Calculated properties

formula & symmetry & theory & result \\
\hline
CsLuMnS$_3$ & No. 63 & r²SCAN+rVV10 & mean Bader charge (Cs) 0.82 e; mean Bader charge (Lu) 1.97 e; mean Bader charge (Mn) 1.12 e; mean Bader charge (S) -1.30 e \\
Bi2(SeO4)(TeO3)2 & C2/c & r²SCAN & hole mass (at 17° from a) 4.1 m_e; hole mass (at 17° from the normal to the ab plane) 9.8 m_e; hole mass (along b) 12 m_e \\